Si (space group Fd-3m), Pt on Si's site at the 90° Shockley partial, Burgers vector 1/6⟨112⟩, line along ⟨110⟩, glide plane (111), core structure: glide set, with the double-period reconstruction, one defect per 15.4 Å of line / DFT-r2SCAN / distance from Pt to its nearest atom (in the bulk, charge 0): 2.33 Å / Löwdin charge of Pt (in the bulk, charge 0): 0.39 e / relaxation volume (in the bulk, charge 0): -2.2 Å³
TiO2 (anatase, 12 f.u.) with 1 of the Ti sites occupied by Sr and 1 of the O sites vacant, most stable of the configurations tested, unstressed P1 structure, axes as in ideal anatase with a ≤ b, single-domain constant-strain values at 0 K / DFT-PBEsol (remark: the same calculation in r2SCAN+rVV10 missed its lab check; the anatase cell is partly reconstructed) / mean static permittivity: 37.2 / static permittivity along a: 38.7 / static permittivity along b: 44.9 / static permittivity along c: 27.9
amorphous form of In2O3, In atom (bonded to 6 O; 3.93 Å from the defect) at interstitial H (charge +1; as a hydroxyl; nearest metals In at 2.5 Å, In at 2.5 Å, In at 2.6 Å, In at 2.7 Å and In at 2.8 Å) / LAK on r2SCAN geometries (remark: such values missed their lab check, which had only other elements; a learned potential made the glass) / quadrupole coupling C_Q of ¹¹⁵In: -213 MHz
monoclinic zirconia (space group P2_1/c), Cu_Zr, charge 0, spin 1/2, about C1 symmetry, nucleus: O with 1 Cu at 1.86 Å and 2 Zr at 2.14 to 2.20 Å, 2.77 Å from the atom with the most spin / DFT-HSE06 / isotropic ¹⁷O hyperfine coupling a: -6.94 MHz / axial ¹⁷O hyperfine coupling b (A∥ = a + 2b): -4.68 MHz / quadrupole coupling eQVzz/h of ¹⁷O: -7.14 MHz / field-gradient asymmetry η: 0.44 / net spin on the atom (in its Voronoi cell): 0.027 electrons / net s spin on the atom (in its PAW sphere): 0.001 electrons
amorphous indium gallium zinc oxide with an atomic ratio of In:Ga:Zn = 1:1:4, O atom (of those within 4 Å) whose 1s level changes most at interstitial H (charge -1) / LAK ΔSCF on r2SCAN geometries (remark: not checked against measurements; a learned potential made the glass; some sites include a lasting rearrangement of the glass; most sites probably have a lower form) / scatter (1σ) of the core-level O 1s binding-energy shift (over 16 sites): 0.56 eV
wurtzite GaN co-doped with Ca (16.7% of cation sites) and Sn (16.7% of cation sites), σ = 0, monodomain, single SQS configuration, Ga32Ca8Sn8N48 / DFT-r2SCAN (remark: the same calculation in r2SCAN+rVV10 missed its lab check) / piezoelectric constant d33: 6.4 pm/V / piezoelectric constant d31: -3.0 pm/V / piezoelectric constant d15: -4.7 pm/V / piezoelectric constant d33,f of a clamped film (along c): 4.16 pm/V
bare TiN(100), reaction MoO2Cl2 → MoO2Cl* + Cl* at a full inhibitor layer of acetylacetone (enol) (bound by Hacac → C5H7O2* + ½ H2; 3.4 per nm²), 1.78 nm² cell, gas at 10 Pa / transition-state theory on r2SCAN+rVV10 (remark: not checked against measurements; the adsorbed precursor is ionized, so this holds only at about one per cell; with estimated vibrations) / Arrhenius activation energy of the reaction from the adsorbed state (400 °C): 1.21 eV / log10 of the prefactor of the reaction from the adsorbed state in s⁻¹ (400 °C): 10.5 / log10 of the rate constant of the reaction from the adsorbed state in s⁻¹ (400 °C): 1.5 / log10 of the forward rate per site in s⁻¹, ignoring the reverse reaction (400 °C): -3.7
gas-phase dissociative ionization e⁻ + InCl2(NHtBu) → InCl2⁺ + NHtBu + 2 e⁻ / B2GP-PLYP-D3(BJ)//ωB97X-D3(BJ) (remark: not checked against measurements) / thermochemical threshold energy at 0 K: 10.90 eV
β-Si3N4 (space group P63/m), interstitial C, net spin 1 μB at charge -3 and 0 μB at charge -4, in a metastable form at charge -3 / HISS (remark: one charge is never the lowest (negative U); the same atoms are lower as another defect; an unsure charge correction) / mass-weighted displacement ΔQ between the charge states (-3/-4): 1.61 amu^½ Å / largest displacement of an atom between the charge states (-3/-4): 0.24 Å
amorphous indium gallium zinc oxide with an atomic ratio of In:Ga:Zn = 10:1:1, H atom (of a hydroxyl; nearest O at 0.985 and 1.95 Å; its O has Zn at 2.08 Å (which has 4 O), In at 2.18 Å (5 O), In at 2.35 Å (6 O)) at interstitial H (charge +1; as a hydroxyl; nearest metals In at 2.5 Å, In at 2.7 Å, Zn at 2.7 Å, In at 2.9 Å and In at 3.1 Å) / DFT-r2SCAN (remark: such values missed their lab check, which had only other elements; a learned potential made the glass) / quadrupole coupling C_Q of ²H: 0.239 MHz / field-gradient asymmetry η: 0.04
C* on Ru(10-11) / rev-vdW-DF2 / shortest bond from adsorbate C to surface Ru: 2.01 Å
bare Mo(110), reaction [C4H9S]* + SiH3(NiPr2) → NiPr2* + [C4H9S]SiH3 (SiH3(NiPr2) = (diisopropylamino)silane) at a full inhibitor layer of butanethiol (bound by BuSH → C4H9S* + ½ H2; 5.9 per nm²), 1.54 nm² cell, gas at 10 Pa / transition-state theory on rev-vdW-DF2//r2SCAN+rVV10 (remark: not checked against measurements; from a constrained structure, not a true saddle; with estimated vibrations) / log10 of the rate constant of the reaction from the adsorbed state in s⁻¹ (250 °C): -59.9
In/Ta co-doped tetragonal ZrO2 (P42/nmc) with 6.25% In and 6.25% Ta on the cation sites, 0 GPa, Zr28In2Ta2O64 quasirandom supercell, single configuration / r2SCAN+rVV10 (remark: not checked against measurements) / Hill bulk modulus: 194 GPa / Hill shear modulus: 66 GPa
Si-doped tetragonal HfO2 (P42/nmc) with 6.25% of the cation sites substituted, epitaxial constraint: polar phase (001), biaxial strain +3%, orientation of lowest energy for this phase, 1 SQS, Hf30Si2O64 / DFT (LDA) (remark: not checked against measurements; the tetragonal cell is distorted, and is tetragonal only on average) / shortest edge of the pseudocubic cell: 4.934 Å / middle edge of the pseudocubic cell: 5.097 Å / longest edge of the pseudocubic cell: 5.363 Å
bond scission in a free CoBr(CO) molecule to form CoBr and CO / PBE0-D3(BJ)//ωB97X-D3(BJ) (remark: not checked against measurements) / bond dissociation energy at 0 K: 1.90 eV
(CH3)3CN adsorbed on Si-terminated tetragonal MoSi2(112), periodic surface cell of 1.65 square nanometres / rev-vdW-DF2 (remark: the surface itself rearranges) / work function (4.2 per nm²): 3.19 eV / mean Bader charge per adsorbate (4.2 per nm²): -1.43 e
AlMe2Cl adsorbed on fluorinated rutile TiO2(110), with 5.2 terminal F and 5.2 bridging F per nm², adsorbed without dissociation, 0.87/nm² / HSE06-D3//r2SCAN+rVV10 (remark: not checked against measurements; its spin isn't that in which it was relaxed; the program warned about an electronic state; the gap nearly closes, so it's sensitive to the cell and method; depends on the slab's thickness; counts from the monomer, though the vapour can be largely dimers; the surface is metastable, as it has a lower form; at best metastable, as a reacted form is lower in r2SCAN+rVV10) / adsorption energy (negative if bound): -0.88 eV
amorphous form of InGaZnO4, O atom (bonded to 2 In, 1 Ga and 1 Zn at 1.94 to 2.32 Å), undefected host, quenched structure no. 1 / r2SCAN with semicore states (remark: such values missed their lab check; a learned potential made the glass) / quadrupole coupling C_Q of ¹⁷O: -3.25 MHz
rhenium (space group P6_3/mmc), Al diffusing by the vacancy mechanism, substitutional on the Re site, paired with V_Re / optB86b-vdW on r2SCAN geometries (remark: not checked against measurements) / migration barrier (in all three dimensions): 1.70 eV / top of the highest hop in which the guest moves (above the lowest guest-vacancy pair): 1.07 eV / solute-vacancy binding energy (positive if they attract): 0.20 eV
intermetallic YAuIn (space group P-62m), r2SCAN-optimized geometry / PBEsol + Boltzmann transport with a constant mean free path (remark: the same calculation in r2SCAN missed its lab check; so anisotropic that a polycrystal's value can lie far from the mean) / ordinary weak-field Hall coefficient at 295 K (negative if electron-like) (field along a): 2.98 ×10⁻¹⁰ m³/C / ordinary weak-field Hall coefficient at 295 K (negative if electron-like) (field along c): 43.1 ×10⁻¹⁰ m³/C / ordinary weak-field Hall coefficient at 295 K (negative if electron-like) (averaged over directions): 16.4 ×10⁻¹⁰ m³/C
reaction Co(CH3N(CH2)CH2CH2N(CH3)CH3)* → Co* + CH3N(CH2)CH2CH2N(CH3)CH3* on Al/Co-terminated CoAl(110) / harmonic transition-state theory on optB88-vdW//rev-vdW-DF2 (remark: the same calculation in rev-vdW-DF2 missed its lab check on barriers; the program warned about an electronic state; DFT didn't follow the whole path; the saddle is mainly another motion than the bond's breaking) / log10 of the forward rate constant in s⁻¹ (200 °C): -1.4 / log10 of the forward rate constant in s⁻¹ (300 °C): 1.3 / log10 of the forward rate constant in s⁻¹ (400 °C): 3.1 / log10 of the backward rate constant in s⁻¹ (300 °C, per site at unit coverages): 4.0
reaction Ni(CH2CHCH2)Cp(g) + 2/3 Si3H8(g) → NiSi2(s) + CpH(g) + CH3CHCH2(g) + 5/3 H2(g) / ωB97M(2) with measured sublimation enthalpies and rev-vdW-DF2's formation energy of the solid (remark: the same calculation in ωB97M-V missed its lab check) / reaction enthalpy at 298 K: -1.22 eV
(111) surface of platinum carrying 3.7 Cl per nm² on the terrace, etch step *PtCl2 + *Cl → PtCl3(g) (the Pt is an adatom, and takes Cl from the terrace), in-plane supercell area: 1.07 nm2 / r2SCAN+rVV10 (remark: its electronic state is in doubt) / zero-point correction to the activation barrier: -0.01 eV
h-AlN (layers fixed flat) with 8.33% La on the cation sublattice in fully substituted c-axis columns, Al44La4N48 supercell, cell shape and volume relaxed to zero stress / r2SCAN+rVV10 / volume per cation site: 21.04 Å³ / c/a ratio: 1.212
a shorted capacitor of polar (Pca21) Hf0.5Zr0.5O2 (001) between W(110) electrodes, 8 cation planes thick, ordered alloy, bcc W strained to fit the film, abrupt single-domain model, polarization counted from cubic fluorite, with 1/2 O added and 1/2 H added for each outermost cation at its top interface, polarized toward the top interface, at the interface that the polarization points away from / r2SCAN+rVV10 (remark: not checked against measurements) / distance from the film's outermost cations to the electrode's first plane: 2.79 Å / buckling of the electrode's first plane: 0.25 Å / Bader charge of the nearer half of the electrode: 3.23 e/nm² / mean Bader charge of the film's outermost O: -1.26 e / greatest height of the film's O beyond its outermost cations: 1.48 Å
titanium disilicide (space group Fddd), C54 phase, b < a < c, (011)[01-1] shear, all other stress components relaxed / DFT-PBEsol (remark: past the first instability in r2SCAN) / true shear stress (at 21% shear strain): 21.7 GPa / true shear stress (at 24.5% shear strain): 22.5 GPa / true shear stress (at 28% shear strain): 22.4 GPa / true shear stress (at 31.5% shear strain): 22.0 GPa
gaseous HfF2(NMe2)⁻, singlet, anion of: (dimethylamido)difluorohafnium / ωB97X-D3(BJ) / Hirshfeld charge on the Hf atom: 0.06 e / Hirshfeld charge on each F atom: -0.35 e / Hirshfeld charge on the dimethylamido ligand: -0.36 e
reaction Ir(acac)3(g) + AlH3(N(CH3)3)(g) → IrAl(s) + 6 C2H4(g) + 3 HCHO(g) + HCN(g) + 2 CO(g) + H2O(g), acac: acetylacetonate / rev-vdW-DF2 (remark: this method missed its lab check, putting depositions too far uphill) / electronic reaction energy: 8.11 eV / reaction free energy with each gas at 1 bar (200 °C): -1.19 eV / reaction free energy with each gas at 1 bar (300 °C): -2.95 eV / reaction free energy with each gas at 1 bar (400 °C): -4.70 eV
gaseous n-Si4H10, name: tetrasilane / binary-encounter-Bethe (BEB) theory on Hartree-Fock orbitals with an ωB97M-V threshold (remark: not checked against measurements) / total electron-impact ionization cross section at 70 eV: 16.7 Å² / total electron-impact ionization cross section at 100 eV: 15.4 Å² / total electron-impact ionization cross section at 200 eV: 11.3 Å² / total electron-impact ionization cross section at 500 eV: 6.20 Å² / total electron-impact ionization cross section at 1000 eV: 3.65 Å²
β-Ga2O3 film (C2/m phase, (010) orientation, free-standing, 10 cation layers), indices for (a, b, c) = (12.2, 3.0, 5.8) Å, 3 HCl(ads) per 69 Å² on each side / PBEsol on r2SCAN+rVV10 geometries (remark: not checked against measurements) / surface energy (mean of both faces, relative to the crystal and free HCl at 0 K): 0.07 J/m² / energy relative to the bulk β (C2/m) phase and free HCl at 0 K: 14.4 meV per cation / energy change from the bare film (per HCl taken up, negative if favorable): -1.863 eV
CoSi2 (space group Fm-3m), Cu migration by the vacancy mechanism, on Si's site, paired with a vacancy of Si / DFT-r2SCAN (remark: not checked against measurements; a structure wasn't relaxed in its final electronic state; activation energies built on it missed their lab check) / migration barrier (in all three dimensions): 1.38 eV / top of the highest hop in which the guest moves (above the lowest guest-vacancy pair): 1.38 eV
gaseous Zr(NH2)2(NMe2)2 / PBE0-D3(BJ) / shortest Zr-N distance (centre to ligand): 2.033 Å / longest Zr-N distance (centre to ligand): 2.055 Å / intrinsic atomic orbital charge on the central Zr: 1.44 e / Bader charge on the central Zr: 2.43 e